DFT results

Calculations on an O atom (in C3H9O4Si; bonded to H and O; donating an H bond to O) of the adsorbed product of the step O-SiHMe(OEt)* + O3 → O-SiMe(OEt)(OOOH)* (earlier: SiHMe(OEt)2 binds at O-H and loses OEt as EtOH) on α-cristobalite SiO2(101) with 4.9 single silanols per nm² (coverage 0.61 per nm²) with r²SCAN on r²SCAN+rVV10 geometries (remark: the product may have lower forms) yield a net Bader charge of the oxygen atom in the ground state of -0.62 e.
Calculations on a substitutional Sc impurity at the Hf site paired with a substitutional Y impurity at the Hf site in HfZrO4 (Pc) (0 charge state, polar o-phase, Hf and Zr ordered on alternate (001) planes) with r2SCAN meta-GGA yield a QTAIM charge of a single O atom 1.3 Å away from the defect centre of -1.34 e, a QTAIM charge of a single O atom 1.4 Å away from the defect centre of -1.35 e, a QTAIM charge of a single O atom 2.5 Å away from the defect centre of -1.32 e, a QTAIM charge of a single O atom 2.8 Å away from the defect centre of -1.36 e, a QTAIM charge of a single O atom 2.9 Å away from the defect centre of -1.34 e and an average Bader charge of 2 O atoms 3.0 Å from the defect center of -1.33 e.
Calculations on a substitutional Ta impurity at the Hf site paired with interstitial N in monoclinic HfO2 (O site (3 × Hf, 2.04–2.14 Å), q = 0) with r2SCAN meta-GGA yield a QTAIM charge of a single O atom 1.0 Å away from the defect centre of -0.82 e, a QTAIM charge of a single O atom 2.2 Å away from the defect centre of -1.33 e, a QTAIM charge of a single O atom 2.3 Å away from the defect centre of -1.25 e, a QTAIM charge of a single Hf atom 2.4 Å away from the defect centre of 2.62 e, a QTAIM charge of a single O atom 2.6 Å away from the defect centre of -1.27 e and a QTAIM charge of a single O atom 2.7 Å away from the defect centre of -1.32 e.
Calculations on an O atom (bonded to C; O-C 1.14 Å; one of 4 alike) of intact adsorbed dicobalt hexacarbonyl tert-butylacetylene on Ir(111) surface with a 1/4 ML (2×2) oxygen overlayer in fcc hollow sites (adsorbate coverage of 0.98 per nm²) with r²SCAN on r²SCAN+rVV10 geometries (remark: at best metastable, as a reacted form is lower) yield a net Bader charge of the oxygen atom in the ground state of -1.13 e and a difference between the highest and lowest initial-state O 1s shifts of like atoms of 0.06 eV.
With r²SCAN on r²SCAN+rVV10 geometries, we obtain for a surface O atom (bonded to H and 2 Zr, and to Ti of the adsorbate; 0.1 Å above the adsorbate-free surface's top heavy atom) beside the adsorbed product of the step O-H* + Ti(OiPr)4 → O-Ti(OiPr)3* + iPrOH on hydroxylated monoclinic ZrO2(001), with 7.5 bridging OH per nm² (coverage 0.93 per nm²) (remark: the product may have lower forms) a net Bader charge of the oxygen atom in the ground state of -1.35 e and a final-state partial charge on O from Bader analysis, including the charge of the core hole of -0.86 e.
With r²SCAN on r²SCAN+rVV10 geometries, we obtain for a surface O atom (bonded to H and 3 La; donating an H bond to O; 0.1 Å below the adsorbate-free surface's top heavy atom) beside the adsorbed product of the step O-H* + O-Hf(C5H5)(NMe2)2* → (O)2Hf(C5H5)(NMe2)* + HNMe2 (earlier: HfCp(NMe2)3 binds at O-H and loses NMe2 as HNMe2) on hydroxyl-covered hexagonal La2O3(0001) bearing 10.0 OH groups per square nanometer (adsorbate coverage of 0.83 per nm²) (remark: one of several forms of this termination; the surface is metastable, as it has a lower form; the product may have lower forms) a net Bader charge of the oxygen atom in the ground state of -1.35 e.
With r2SCAN meta-GGA, we obtain for Al on Y's site next to N on O's site in cubic Y2O3 (Ia-3) (charge +3, on the Y site with 6 O at 2.25 to 2.33 Å) a QTAIM charge of a single O atom 2.0 Å away from the defect centre of -0.98 e, a QTAIM charge of a single O atom 2.1 Å away from the defect centre of -0.96 e, a QTAIM charge of a single O atom 2.3 Å away from the defect centre of -1.57 e, a QTAIM charge of a single O atom 2.6 Å away from the defect centre of -1.57 e, a QTAIM charge of a single Y atom 3.0 Å away from the defect centre of 2.17 e and a QTAIM charge of a single O atom 3.0 Å away from the defect centre of -1.56 e.
With r²SCAN on r²SCAN+rVV10 geometries, we obtain for a surface O atom (bonded to H, and to Si of the adsorbate; 2.0 Å above the adsorbate-free surface's top heavy atom) beside reacted SiH2(NHtBu)2 (split into C8H21N2Si (on Cu and O) and OH (with O from the slab, with no bond to the surface)) on bare Cu2O(111) surface (adsorbate coverage of 0.81 per nm²) (remark: another termination may be more stable; the surface is metastable, as it has a lower form; includes a rearrangement of the slab; other products may be lower) a net Bader charge of the oxygen atom in the ground state of -1.50 e and a final-state partial charge on O from Bader analysis, including the charge of the core hole of -1.03 e.